First-principles data

r2SCAN predicts that Mn3RhAl4 in Im-3m, #229 has a density of 5.67 g/cm³, a cohesive energy of 4.16 eV/atom and a states at Fermi level of 0.453 per eV per atom.